Computed values

GGA-PBEsol run on wurtzite GaN with Lu on 25% of the cation sites, stress-free, one quasi-random Ga36Lu12N48 cell, single domain (remark: the same calculation in r2SCAN+rVV10 missed its lab check) finished: piezoelectric constant d33 = 9.9 pm/V, piezoelectric constant d31 = -4.2 pm/V, piezoelectric constant d15 = -3.9 pm/V, piezoelectric constant d33,f of a clamped film (along c) = 6.04 pm/V
r2SCAN+rVV10 run on Ruddlesden–Popper (RP) compound Sr2TiO4, (001) film at +3% biaxial strain, space group Fmm2 (remark: not checked against measurements; functionals give different space groups) finished: share of O in the valence band edge = 0.98, share of Ti in the conduction band edge = 0.91, share of O in the conduction band edge = 0.05
DD-PBE0 on r2SCAN+rVV10 geometries run on In-doped rutile TiO2 with 2 In replacing Ti and 1 O vacancy per 12 formula units, lowest arrangement found, stress-free, space group Pm (remark: not checked against measurements; the rutile cell can't hold a distortion that may lower it) finished: computed band gap = 3.41 eV
r²SCAN run on GaN (P63mc), Mn substituting for Ga at a c-type threading screw dislocation (TSD), Burgers vector [0001], line along [0001], lowest core structure found, one defect per 10.4 Å of line (remark: not checked against measurements) finished: transition level above the bulk valence band (+1/0, at the core) = 1.55 eV, transition level above the bulk valence band (0/-1, at the core) = 1.89 eV, transition level above the bulk valence band (+2/+1, in the bulk) = 0.42 eV, transition level above the bulk valence band (+1/0, in the bulk) = 0.80 eV, transition level above the bulk valence band (0/-1, in the bulk) = 1.42 eV
RPBE on rescaled rev-vdW-DF2 geometries run on near-surface outward diffusion of atomic N in the Si-terminated ZrSi2(021) slab, axes c < a < b, 1.6 N atoms/nm², from its most stable site up to 2.58 Å deep to that on the surface (remark: not checked against measurements; a host atom moved far off its site) finished: overall barrier (without zero-point energy) = 0.25 eV
HSE run on interstitial O in amorphous Ga-Zn oxide (Ga:Zn = 2:1), at a site where it rests at charge 0 as a peroxide ion, with O bonded to Ga at 1.92 Å, Zn at 1.96 Å, and O bonded to Ga at 1.87 Å (remark: a learned potential made the glass; not checked against measurements, and a related check on crystals missed; a single hole may be bound too weakly; one site in one model; a lower form of another sort isn't counted) finished: effective correlation energy U = -0.50 eV
r2SCAN on r2SCAN+rVV10 geometries run on Si(100)-(2×1), with one NH2 and one H on each dimer, and every NH2 on the same side of the row, O atom (in C2H4O2; bonded to C, and to Si of the surface) of reacted acetic acid (inserted into a surface Si-Si bond), coverage 0.85 per nm² (remark: other products may be lower) finished: Bader charge of O (ground state) = -1.40 e, Bader charge of O (with the core hole, counting its charge) = -0.82 e, adsorbate's gain of Bader electrons with the core hole (which overstates the charge transfer) = 0.31
rev-vdW-DF2//r2SCAN+rVV10 run on SiHMe3 adsorbed on bare β-Ga2O3(010), coverage 0.73 per nm², intact (remark: not checked against measurements; the surface is metastable, as it has a lower form; at best metastable, as a reacted form is lower in r2SCAN+rVV10) finished: adsorption energy (negative if bound) = -0.97 eV